Q: What does optPBE-vdW give for a Hf_Pu center in cubic Laves phase PuIr₂ (1 out of 8) (remark: doubtful: it includes the strain energy of another functional's geometry)?
A: The substitutional energy is 0.42 eV.

Task: estimate the LC-ωPBE result for TlGeSbBr₆ [P312, trigonal].
Answer: computed widest band gap in the vicinity of the Fermi level 7.450 eV and computed occupied-unoccupied gap 7.450 eV